{"compound": "Co₅Pt₄", "space_group": "I4/mmm, tetragonal", "method": "MACE-MPA-0 (machine-learned potential)", "shear modulus (VRH average) [GPa]": 108.3, "isotropic Young's modulus in the Voigt–Reuss–Hill (VRH) scheme [GPa]": 281.4, "second-order elastic constant C11 [GPa]": 384.3, "second-order elastic constant C12 [GPa]": 127.3, "second-order elastic constant C13 [GPa]": 184.2, "second-order elastic constant C33 [GPa]": 338.2}
{"compound": "ZrPtSSe3", "space_group": "Pm", "method": "rVV10", "shear modulus (VRH average) [GPa]": 21.51, "isotropic Young's modulus in the Voigt–Reuss–Hill (VRH) scheme [GPa]": 54.88, "Poisson's ratio (Voigt–Reuss–Hill average)": 0.276}
{"compound": "BaBeAsH", "space_group": "P3m1", "method": "SevenNet-l3i5 (machine-learned potential)", "shear modulus (VRH average) [GPa]": 27.30, "isotropic Young's modulus in the Voigt–Reuss–Hill (VRH) scheme [GPa]": 70.70, "second-order elastic constant C11 [GPa]": 113.6, "second-order elastic constant C12 [GPa]": 44.50, "second-order elastic constant C13 [GPa]": 37.42, "second-order elastic constant C33 [GPa]": 69.08}
{"compound": "Ba₅Cd₆", "space_group": "P6̄m2, hexagonal", "method": "PET-OMat-S (machine-learned potential)", "shear modulus (VRH average) [GPa]": 5.64, "isotropic Young's modulus in the Voigt–Reuss–Hill (VRH) scheme [GPa]": 15.42, "second-order elastic constant C11 [GPa]": 25.78, "second-order elastic constant C12 [GPa]": 17.30, "second-order elastic constant C13 [GPa]": 12.84, "second-order elastic constant C33 [GPa]": 37.16}
{"compound": "Ca₂C₃", "space_group": "Pnnm, orthorhombic", "method": "Hartree-Fock", "shear modulus (VRH average) [GPa]": 21.22, "isotropic Young's modulus in the Voigt–Reuss–Hill (VRH) scheme [GPa]": 57.10, "ω_max(Γ) of the simulation cell [1/cm]": 1730, "Poisson's ratio (Voigt–Reuss–Hill average)": 0.345, "vL (polycrystal) [km/s]": 6.588, "transverse wave speed cT in a polycrystalline solid [km/s]": 3.201}
{"compound": "Zr8Cu", "space_group": "I4/mmm", "method": "MEAM (force field)", "shear modulus (VRH average) [GPa]": 37.51, "isotropic Young's modulus in the Voigt–Reuss–Hill (VRH) scheme [GPa]": 99.64, "second-order elastic constant C11 [GPa]": 161.8, "second-order elastic constant C12 [GPa]": 49.73, "second-order elastic constant C13 [GPa]": 79.50, "second-order elastic constant C33 [GPa]": 129.0}
{"compound": "Ba₇CaPb₁₆", "space_group": "Pm, monoclinic", "method": "PET-MAD-S 1.6 (machine-learned potential)", "shear modulus (VRH average) [GPa]": 11.89, "isotropic Young's modulus in the Voigt–Reuss–Hill (VRH) scheme [GPa]": 30.31, "ω_max(Γ) of the simulation cell [1/cm]": 131.3, "ΔE_mix vs. Pnma BaPb₂ and Pnma CaPb₂ [meV/atom]": 4.369, "Poisson's ratio (Voigt–Reuss–Hill average)": 0.275, "vL (polycrystal) [km/s]": 2.189}
{"compound": "Ba₂CaFeO₆", "space_group": "Fm3̄m, cubic", "method": "MACE-MPA-0 (machine-learned potential)", "shear modulus (VRH average) [GPa]": 43.22, "isotropic Young's modulus in the Voigt–Reuss–Hill (VRH) scheme [GPa]": 112.4, "second-order elastic constant C11 [GPa]": 150.8, "second-order elastic constant C12 [GPa]": 65.72, "second-order elastic constant C44 [GPa]": 43.69, "Poisson's ratio (Voigt–Reuss–Hill average)": 0.301}
{"compound": "Rb₂CdSnTe₄", "space_group": "I4̄2m, tetragonal", "method": "PET-OMAD-S (machine-learned potential)", "shear modulus (VRH average) [GPa]": 9.87, "isotropic Young's modulus in the Voigt–Reuss–Hill (VRH) scheme [GPa]": 24.43, "second-order elastic constant C11 [GPa]": 28.16, "second-order elastic constant C12 [GPa]": 7.94, "second-order elastic constant C13 [GPa]": 7.09, "second-order elastic constant C33 [GPa]": 40.83}
{"compound": "Ti₂Ta₂Pt₄Al₃Cu₅", "space_group": "Fmm2, orthorhombic", "method": "PET-OMat-S (machine-learned potential)", "shear modulus (VRH average) [GPa]": 47.99, "isotropic Young's modulus in the Voigt–Reuss–Hill (VRH) scheme [GPa]": 130.9, "ω_max(Γ) of the simulation cell [1/cm]": 355.9, "Poisson's ratio (Voigt–Reuss–Hill average)": 0.364, "vL (polycrystal) [km/s]": 4.409, "transverse wave speed cT in a polycrystalline solid [km/s]": 2.039}
{"compound": "YSeS", "space_group": "P1, triclinic", "method": "hybrid DFT (HSE06)", "shear modulus (VRH average) [GPa]": 28.49, "isotropic Young's modulus in the Voigt–Reuss–Hill (VRH) scheme [GPa]": 74.96, "ΔE_mix vs. C2/m YS₂ and C2/m YSe₂ [meV/atom]": 23.79, "Poisson's ratio (Voigt–Reuss–Hill average)": 0.316, "vL (polycrystal) [km/s]": 4.855, "transverse wave speed cT in a polycrystalline solid [km/s]": 2.519}
{"compound": "CaIr₂Sn₂", "space_group": "P4/nmm, tetragonal", "method": "PET-MAD-S 1.6 (machine-learned potential)", "shear modulus (VRH average) [GPa]": 25.72, "isotropic Young's modulus in the Voigt–Reuss–Hill (VRH) scheme [GPa]": 71.92, "second-order elastic constant C11 [GPa]": 143.7, "second-order elastic constant C12 [GPa]": 96.77, "second-order elastic constant C13 [GPa]": 104.2, "second-order elastic constant C33 [GPa]": 168.4}
{"compound": "Fe₂Pd₆Cu", "space_group": "Fmmm, orthorhombic", "method": "EAM (force field)", "shear modulus (VRH average) [GPa]": 52.06, "isotropic Young's modulus in the Voigt–Reuss–Hill (VRH) scheme [GPa]": 142.3, "Poisson's ratio (Voigt–Reuss–Hill average)": 0.367, "vL (polycrystal) [km/s]": 4.772, "transverse wave speed cT in a polycrystalline solid [km/s]": 2.189, "Debye temperature (elastic) [K]": 306.0}
{"compound": "Li₂BaCaP₂", "space_group": "C2/m, monoclinic", "method": "DFT (r2SCAN)", "shear modulus (VRH average) [GPa]": 34.59, "isotropic Young's modulus in the Voigt–Reuss–Hill (VRH) scheme [GPa]": 83.42, "Poisson's ratio (Voigt–Reuss–Hill average)": 0.206, "vL (polycrystal) [km/s]": 5.443, "transverse wave speed cT in a polycrystalline solid [km/s]": 3.313, "Debye temperature (elastic) [K]": 387.5}
{"compound": "ZrMo₃Hf₂Ta₂C₄N₄", "space_group": "C2/m, monoclinic", "method": "PET-MAD-S 1.6 (machine-learned potential)", "shear modulus (VRH average) [GPa]": 129.2, "isotropic Young's modulus in the Voigt–Reuss–Hill (VRH) scheme [GPa]": 332.3, "ω_max(Γ) of the simulation cell [1/cm]": 672.9, "Poisson's ratio (Voigt–Reuss–Hill average)": 0.286, "vL (polycrystal) [km/s]": 6.198, "transverse wave speed cT in a polycrystalline solid [km/s]": 3.394}
{"compound": "AuN2Te", "space_group": "P-1", "method": "r2SCAN+D3(BJ)", "shear modulus (VRH average) [GPa]": 4.87, "isotropic Young's modulus in the Voigt–Reuss–Hill (VRH) scheme [GPa]": 12.72, "Poisson's ratio (Voigt–Reuss–Hill average)": 0.305}